- Al2Si2O5(OH)4 (space group P1): r2SCAN+rVV10 static permittivity 5.7 [measured: static permittivity = 11.18 (kaolinite, natural mineral)]
- stibnite Sb2S3: r2SCAN+rVV10 static permittivity 68.0 [measured: static permittivity = 15 (stibnite, in the basal plane, 298 K, at 1 kHz)]
- Ca5Te4S (space group Immm): r2SCAN static permittivity 19.9
- ordered Mg0.5Hg0.5O (space group R-3m, no. 166): r2SCAN static permittivity 8.2